{"formula": "cubic YAuAgIn(110) slab", "sg": "F-43m, no. 216", "case": "7.3 Å thick film", "xc": "TM", "work function [eV]": 3.89}
{"formula": "monoclinic YHOS", "sg": "P2_1/m, no. 11", "xc": "r2SCAN meta-GGA", "average volume per atom [Å^3/atom]": 15.5}
{"formula": "orthorhombic Ag2SnSe3", "sg": "Fdd2, no. 43", "xc": "HSE06 hybrid DFT", "calculated largest Eg near the Fermi energy [eV]": 0.382, "calculated ε(lowest unoccupied) − ε(highest occupied) [eV]": 0.290, "measured": "Ag2SnSe3 (phase not stated): band gap 0.81 eV (293 K, photoelectric gap, photoconductivity)"}
{"formula": "tetragonal ordered Ge0.4Si0.6", "sg": "I4_1, no. 80", "case": "neutral silicon-site vacancy (next to 2 Ge and 2 Si), 40-atom simulation cell, Ge-rich chemical potentials", "xc": "DFT (PBEsol)", "E_form [eV]": 2.97}
{"formula": "orthorhombic ordered Zr0.6Ti0.4N(010) slab", "sg": "Immm, no. 71", "case": "4.4 Å thick film", "xc": "r2SCAN meta-GGA", "work function [eV]": 2.67}
{"formula": "trigonal YInSnBr6(11-20) slab", "sg": "P312, no. 149", "case": "3.7 Å thick film", "xc": "r2SCAN meta-GGA", "EA [eV]": 3.81}
{"formula": "tetragonal IrPtNi3Al5(110) slab", "sg": "P4mm, no. 99", "case": "4.1 Å thick film", "xc": "HSE06 hybrid DFT", "calculated E_gap [eV]": 0.00}
{"formula": "orthorhombic ordered In0.2Al0.8P0.4As0.6", "sg": "Imm2, no. 44", "xc": "r2SCAN meta-GGA", "conduction-band effective mass [m_0]": 0.38}
{"formula": "HfVGa", "case": "film with its surfaces parallel to the (100) planes, approximately 9 Å thick, indexed in the ordered unit cell, with In on the outermost Ga sites", "xc": "DFT (PBEsol)", "DOS within ~0.2 eV of EF [states/eV per atom]": 1.047}
{"formula": "monoclinic ordered Cd0.4Zn0.6Te0.2S0.2Se0.6", "sg": "Pm, no. 6", "xc": "Stillinger-Weber (force field)", "polycrystalline transverse sound velocity [km/s]": 2.400, "θD from the mean sound velocity [K]": 272.2}
{"formula": "scheelite CaWO4", "case": "calcium-site ruthenium, doped with 10% ruthenium", "xc": "DFT (PBEsol)", "remark": "doubtful", "calculated largest Eg near the Fermi energy [eV]": 0.782}
{"formula": "orthorhombic Ba2Cu2CoO2SeS", "sg": "Cmmm, no. 65", "xc": "PET-OMat-S (machine-learned potential)", "remark": "doubtful: it relaxed to a cell whose proportions differ from the given one's by over 8%", "Voigt–Reuss–Hill shear modulus [GPa]": 36.34, "E_Hill [GPa]": 93.31, "Γ-point frequency of the computational cell's topmost phonon branch [cm^-1]": 538.1, "energy of mixing ΔE_mix (reference states: Ba2Cu2CoO2S2 and Ba2Cu2CoO2Se2, both in space group I4/mmm) [meV/atom]": -0.920, "Poisson's ratio νH in the Hill approximation": 0.284, "longitudinal wave velocity of the polycrystalline aggregate [km/s]": 4.452}
{"formula": "GaSF", "case": "gallium-site cadmium in a sheet, 1 out of 12", "xc": "r2SCAN meta-GGA", "net μ_spin per cell [μ_B]": 1, "largest single-site spin moment (m_max) [μ_B]": 0.228}
{"formula": "Ru2Ir3Zn", "sg": "P4/mmm", "case": "(101) surface, 13.1 Å film", "xc": "r2SCAN meta-GGA", "DOS within ~0.2 eV of EF [states/eV per atom]": 0.873}
{"formula": "Zr5In3", "case": "film with its surfaces parallel to the (110) planes, approximately 8 Å in thickness, {101}-oriented in the parent tetragonal frame, tin in place of the outermost indium", "xc": "HSE06 hybrid DFT", "work function [eV]": 4.06}
{"formula": "Mn4Fe3Ni5", "sg": "Cm", "case": "Al substituting for Ni (site 5 of 5), 1 in 15", "xc": "r2SCAN meta-GGA", "remark": "not the ground state", "DOS within ~0.4 eV of EF [states/eV per atom]": 0.689, "degree of spin polarisation around EF [%]": -52.99, "net μ_spin per cell [μ_B]": 78.91, "largest single-site spin moment (m_max) [μ_B]": 3.704}
{"formula": "cubic HoIn3", "sg": "Pm-3m, no. 221", "xc": "DFT (PBEsol)", "cell parameter a [Å]": 4.560, "measured": "a = 4.57 Å (ordered Cu3Au type)"}
{"formula": "tetragonal Ti4CoAg", "sg": "P4/mmm, no. 123", "case": "neutral silver antisite on the cobalt site, 24 atoms per supercell", "xc": "DFT (PBEsol)", "remark": "doubtful", "net μ_spin per cell [μ_B]": 0.693}
{"formula": "tetragonal VW8(110) slab", "sg": "I4/mmm, no. 139", "case": "13.3 Å thick film", "xc": "r²SCAN+rVV10", "calculated E_gap [eV]": 0.00}
{"formula": "cubic Ti4Cu2O", "sg": "Fd-3m, no. 227", "case": "oxygen-site hydrogen, 1 out of 4", "xc": "DFT (PBEsol)", "substitutional energy [eV]": 5.57}
{"formula": "monoclinic Ba2InTe4", "sg": "P2_1/m, no. 11", "case": "neutral indium antisite on the tellurium site (site 2 of 3), 28 atoms per supercell, pure elements as reference", "xc": "r2SCAN meta-GGA", "remark": "doubtful: the k-mesh, or the interpolation on it, may be too coarse", "E_form [eV]": 2.12}
{"formula": "hexagonal Fe2Ge", "sg": "P-62m, no. 189", "case": "iron-site chromium (12-fold site), 1 out of 18", "xc": "r²SCAN+rVV10", "remark": "doubtful: the cells may differ in a second way, such as a distortion that only some of them made, so their differences needn't come from the stated change", "DOS within ~0.4 eV of EF [states/eV per atom]": 0.552, "degree of spin polarisation around EF [%]": -55.40, "net μ_spin per cell [μ_B]": 41.72, "largest single-site spin moment (m_max) [μ_B]": 2.721}
{"formula": "tetragonal TiTaMo2", "sg": "P4/mmm, no. 123", "case": "tantalum-site vanadium, 1 out of 8", "xc": "HSE06 hybrid DFT", "DOS within ~0.4 eV of EF [states/eV per atom]": 0.970}
{"formula": "rhombohedral NaLi5O6", "sg": "R32, no. 155", "xc": "optB88-vdW", "E_f [eV atom⁻¹]": -1.55}